DFT results

Calculations on (cyclopentadienyl)tris(dimethylamido)hafnium adsorbed on a full inhibitor layer of 1,2,4-triazole (bound by triazole + NH2* → C2H2N3* + NH3; 3.4 per nm²), less one molecule per cell, on a-Si3N4 with 4.3 NH2/nm² and 4.3 NH/nm² (1.16 nm² cell) with ωB97M-V//r²SCAN+rVV10 (remark: not checked against measurements; one patch of a glass that a learned potential made; the slab has a lower form) yield a molecular adsorption energy (negative if bound) of -1.31 eV.

With CCSD(T)//ωB97X-D3(BJ), we obtain for gaseous GaCl(OH) (name: chloro(hydroxo)gallium) (remark: not checked against measurements) a vertical IP of 9.02 eV, an IP_ad of 7.96 eV, a vertical first electron affinity of 2.06 eV, an AEA of 2.71 eV and a first VDE of the corresponding monoanion of 3.40 eV.

Calculations on hydrogen interstitial in melt-quenched amorphous InGaZnO4 (270 K/ps) (168-atom sample no. 5, Fermi level at the conduction band minimum, against ½H2) with HSE06 (remark: a learned potential made the glass; not checked against measurements; includes a lasting rearrangement of the glass) yield a defect formation energy at the lowest-energy site (q = -1, OH beside two trapped electrons) of -1.07 eV.

With DLPNO-CCSD(T)/CBS//B3LYP-D4 plus ωB97M-V/SMD solvation with no outer waters and a literature proton hydration energy, we obtain for the reaction [Co(H2PO4)(H2O)5]²⁺ ⇌ [Co(HPO4)(H2O)5]⁺ + H⁺ in aqueous solution (ligand, in any protonation state: phosphate) (remark: the same calculation in ωB97M-V/SMD missed its lab check; the method's mean absolute error on like measurements is 4.4 log units) a pKa value at 25 °C of -2.3.

Calculations on P21/c HfO2 co-doped with 6.25% La and 6.25% Al on the cation sublattice, charge-compensated by vacancies on 3.12% of O sites (stress-free, one quasi-random Hf28La2Al2O62 cell) with r²SCAN+rVV10 (remark: linear only in small fields) yield an orientationally averaged static dielectric constant, clamped cell of 20.8, a smallest principal value of ε_r^S (static) of 16.6, a median principal value of the static relative permittivity tensor, constant strain of 19.7 and a largest principal static dielectric constant at fixed strain of 26.2.

With r²SCAN+rVV10, we obtain for perovskite-phase SrHfO3 with 1 aluminum and 1 niobium co-substituted for hafnium in every 8 formula units (lowest arrangement found, stress-free, space group P-1) (remark: not checked against measurements) an avg. bond distance for Sr of 2.713 Å, a shortest Sr–ligand distance of 2.492 Å, an effective coordination number (ECN) of strontium of 9.2, a maximum strontium offset with respect to its site in the ideal structure of 0.16 Å, an avg. bond distance for Hf of 2.068 Å and a shortest Hf–ligand distance of 2.046 Å.

With rev-vdW-DF2, we obtain for Ti(CH3CH(CH3)O)2N adsorbed on N/Ti-terminated TiN(100) a d(Ti_ads–N_surf), shortest of 1.95 Å, a minimum Ti(ads)-Ti(surf) bond distance of 2.72 Å, a d(O_ads–Ti_surf), shortest of 2.16 Å, a d(N_ads–Ti_surf), shortest of 1.88 Å, a C–C bond distance in the adsorbate of 1.52 Å and a Ti–O bond distance in the adsorbate of 1.99 Å.

Calculations on the gas-phase dissociative electron attachment e⁻ + SiMe2(NMe2) → SiMe2⁻ + NMe2 with B2GP-PLYP-D3(BJ)//ωB97X-D3(BJ) (remark: not checked against measurements) yield a 0 K thermochemical threshold energy of 2.55 eV.

Calculations on CH adsorbed on Mo(110) with RPBE//rev-vdW-DF2 (remark: the same calculation in rev-vdW-DF2 missed its lab check) yield a reaction energy of formation from gaseous CH4 and gaseous H2 of 0.54 eV.

With PBE0-D3(BJ), we obtain for the gas-phase reaction Ta(NEt)Br3 → Ta(NEt)Br2 + Br a Ta-Br bond length to the leaving ligand in the reactant of 2.432 Å, a summed Wiberg-Mayer bond order to the departing ligand of 0.99, a reciprocal of the compliance constant of the bond that breaks of 226 N/m, a total Bader charge of the departing ligand in the reactant complex of -0.54 e and a non-ZPE-corrected dissociation energy to fragments in their unrelaxed geometries of 450 kJ/mol.

With HSE06 ΔSCF on r²SCAN+rVV10 geometries, we obtain for a C atom (in C6H16HfN2; bonded to 3 H and C; one of 2 alike) of the adsorbed product of the step O-H* + O-Hf(NEtMe)3* → (O)2Hf(NEtMe)2* + HNEtMe (earlier: Hf(NEtMe)4 binds at O-H and loses NEtMe as HNEtMe) on Si(100)(2×1) with 0.5 ML OH and 0.5 ML H paired on each dimer, with OH confined to one side of the row (coverage 0.85 per nm²) (remark: not checked against measurements; the product may have lower forms) a carbon 1s core-electron binding energy shift (ΔCEBE) from the C site with 3 H and one C as bonded neighbours in an isolated TEMAH molecule of -0.69 eV.

Calculations on pseudomorphic Fe on Au(100) (2 monolayers) with r²SCAN+rVV10 yield an E_vac − E_F of 3.79 eV, a shortest interfacial bond length to substrate Au of 2.71 Å, a mean Bader charge per first-layer atom of 0.27 e, a size of the outermost atomic layer's Hirshfeld spin moment, per atom of 3.15 Bohr magnetons and a d-band center of the topmost atomic layer (E_F = 0) of -1.33 eV.

With HSE06 ΔSCF on r²SCAN geometries, we obtain for C on O's site next to N on O's site in beta-Ga2O3 (C2/m) (charge -1, on the O site with 3 Ga at 1.84 to 1.94 Å, atom: N with 1 C at 1.56 Å and 3 Ga at 1.92 to 2.00 Å, part of the defect) (remark: such values missed their lab check) a ΔE_B(N 1s) relative to N_O (q = -1) of 1.80 eV.

Calculations on one Mg atom on unsupported monolayer h-BN with a four-atom pore (one N and its three neighbours missing) with HSE06+rVV10 on r²SCAN+rVV10 geometries (remark: the same calculation in r2SCAN+rVV10 missed its lab check) yield a −ΔE_ads at the most stable site, relative to the free atom of 6.03 eV and an energy at the most stable site relative to an adatom on the pristine sheet of -5.87 eV.

Calculations on breakdown of CCHC(C)CHCHCC already adsorbed on ruthenium (0001) into CCHCCHCHCC* and adsorbed C with rev-vdW-DF2 (remark: not checked against measurements) yield a reaction energy with each species adsorbed separately of -0.05 eV.

With r2SCAN, we obtain for vanadium at an interstitial site in zinc blende SiGe (F-43m, no. 216) (an ordered alloy, net spin 2 μB at charge +1 and 1 μB at charge 0, in a metastable form at charge +1) (remark: the spin is unsure; such barriers missed their lab check, and real ones can be far lower) a Marcus barrier for electron capture in charge state +1 of 0.07 eV and a non-radiative hole-capture barrier by Marcus theory, starting from charge state 0 of 0.63 eV.

Calculations on the etch step *ReCl3 + *Cl → ReCl4(g) (the Re is an adatom, and takes Cl from the terrace) on Re(0001) whose terrace holds 3.8 Cl atoms per nm² (1.05 nm² cell) with r²SCAN+rVV10 (remark: not checked against measurements; a higher saddle may lie on the way; a structure isn't fully relaxed; the path was followed in a higher electronic state) yield an E_a of 0.76 eV and a reverse barrier from the adsorbed products of 0.33 eV.

With PBE0-D3(BJ), we obtain for the gas-phase reaction [InMe2F]2 → 2 InMe2F a ΔH_diss at 298 K of 181.7 kJ/mol and a ΔS(298 K, 1 bar) for the reaction of 175 J/(mol K).

Calculations on an O atom (bonded to 1 In and 2 Ga at 1.86 to 2.20 Å) in amorphous In-Ga-Zn-O (In:Ga:Zn = 2:2:1) (defect-free, quenched sample 2) with HSE06 on r²SCAN geometries (remark: such values missed their lab check; a learned potential made the glass; the sign means little, as η is near 1) yield a ¹⁷O quadrupole coupling C_Q (eQV_zz/h) of 2.44 MHz.

With CCSD(T)//ωB97X-D3(BJ), we obtain for the gas-phase dissociative ionization e⁻ + ZrMeF → ZrF + CH3⁺ + 2 e⁻ (remark: not checked against measurements; a ground state's spin is unsure) a 0 K thermochemical threshold energy of 12.56 eV.

Calculations on 3C-SiC (F-43m) with P on 1.56% of the C sites (7.6×10²⁰ cm⁻³) (periodic array of neutral dopants, at the undoped r2SCAN lattice, no spin-orbit coupling) with TASK on r²SCAN geometries (remark: the same calculation in HSE06 missed its lab check) yield a calculated energy gap change of the dopant-free host with an equal number of excess electrons in a homogeneous neutralizing background of -0.023 eV, an optical effective mass of the undoped host with the same number of electrons added in a jellium background of 0.321 m0 and an unscreened Drude plasma energy with the dopants replaced by jellium at the same free-electron density of 1.80 eV.

Calculations on an In atom (bonded to 4 O; 2.48 Å from the defect) at an O vacancy holding two H (charge +2; as one H on metal and a hydroxyl; the missing O was bonded to 3 In and 1 Ga; nearest metals In at 2.1 Å, Ga at 2.1 Å, In at 2.4 Å, In at 2.6 Å and In at 3.3 Å) in amorphous In-Ga oxide (In:Ga = 2:1) with HSE06 on r²SCAN geometries (remark: such values missed their lab check, which had only other elements; a learned potential made the glass) yield a nuclear quadrupole interaction constant C_Q(¹¹⁵In) of -223 MHz.

Calculations on an I atom (in HfI3; bonded to Hf, and to Hf of the surface; one of 2 alike) of reacted HfI4 (split into HfI3 (on Hf and O) and I (on Hf)) on hydroxylated monoclinic HfO2(-111), with 2.3 terminal OH and 2.3 bridging OH per nm² (coverage 0.76 per nm²) with HSE06 ΔSCF on r²SCAN+rVV10 geometries (remark: not checked against measurements; other products may be lower) yield an I 3d5/2 binding energy shift relative to I bonded to Hf in gas-phase HfI4 of -1.85 eV.

Calculations on randomly placed Si vacancies in titanium disilicide (TiSi2) (Cmcm, no. 63) (3.0 per 100 lattice sites, or 5% of the Si sites, atoms at rest, averaged over directions) with LDA + Kubo-Greenwood on PBEsol geometries (remark: not checked against measurements) yield a residual resistivity ρ_0 of 126 μΩ·cm and a ρ_res/c (c = defect concentration) of 42 μΩ cm per % of sites.

With PBE0-D3(BJ)//ωB97X-D3(BJ), we obtain for the gas-phase dissociation AlMe(PH3) → AlMe + PH3 (remark: not checked against measurements) a bond dissociation energy (BDE) at 0 K of 0.17 eV.

With optB88-vdW//rev-vdW-DF2, we obtain for AlCl* + H* → Al* + HCl* on the W(110) surface (remark: this method puts whole depositions too far uphill) a reaction energy with each species adsorbed separately of 2.24 eV.

With r²SCAN+rVV10, we obtain for MoCl5 adsorbed on a full inhibitor layer of butylphosphonic acid (bound by BuPO3H2 + OH* → PC4H10O3* + H2O; 1.4 per nm²), less one molecule per cell, on amorphous WO3 with 4.1 × 10¹⁴ OH/cm² (model of W native oxide) (1.46 nm² cell) (remark: one patch of a glass that a learned potential made) a nearest-neighbor distance from the molecule's Cl to surface H of 2.05 Å, a smallest separation between an Mo atom of the molecule and an O atom of an inhibitor of 2.03 Å, a h(Mo) of the precursor above the uppermost heavy atom of the unperturbed layer of -0.3 Å and a net Bader charge of the adsorbed molecule of -0.14 e.

With harmonic transition-state theory on r²SCAN+rVV10//rev-vdW-DF2, we obtain for the reaction Ta(NH3)Cl* → Ta(HCl)(NH2)* on N-terminated ε-TaN(10-11) (remark: the same calculation in rev-vdW-DF2 missed its lab check on barriers; only an estimate, as no saddle converged) a log₁₀ of the forward rate constant k_f (s⁻¹) at 200 °C of -4.3, a log₁₀ of the forward rate constant k_f (s⁻¹) at 300 °C of -1.3, a log₁₀ of the forward rate constant k_f (s⁻¹) at 400 °C of 0.8 and a base-10 logarithm of the reverse reaction rate constant in s⁻¹ at 300 °C of 12.5.

With rev-vdW-DF2, we obtain for the surface reaction CHCHCHCHCHCHCHC_ads → CHCHCHCH_ads + CHCHCHC_ads at the Al-terminated (001) surface of θ-CuAl2 (remark: this method missed its lab check) an activation energy from the adsorbed reactant of 1.50 eV.

Calculations on Si-N bond breaking in silicon nitride (modeled by the cluster Si(NH2)3-NH2) by an aqueous etchant of HF plus H3PO4 (3 further explicit waters, etchant at 1 mol/L, its parts already together, associative path) with LC-ωPBE-D3(BJ)/SMD//B3LYP-D4 (remark: this method missed its lab check; ωB97M-V's Si-N barriers are far below those from measured etch rates) yield a ΔG‡ at 25 °C (maximum rise in G from the reactants or any prior on- or off-path minimum) of 115.2 kJ/mol and a log10(k_Eyring/s⁻¹) per bond at 25 °C with 1 mol/L pre-associated etchant of -7.4.

With HSE06 on r²SCAN+rVV10 geometries, we obtain for 3L MoS2/WS2/WS2 (bottom → top, AbA CaC AbA) (sites lettered from the bottom, anions in capitals, strained to a common lattice) (remark: not checked against measurements) a calculated energy gap of 1.46 eV.

With rev-vdW-DF2//r²SCAN+rVV10, we obtain for the reaction OH(surface) + 1/2 F2(g) → F(surface) + 1/2 O2(g) + 1/2 H2(g) on α-cristobalite SiO2(101) featuring 4.9 non-geminal silanols per nm², after F-for-OH exchange of 3.7 per nm² (1.63 nm² cell) (remark: not checked against measurements) an average ΔE of reaction over the coverage range from zero to the present coverage of -0.60 eV.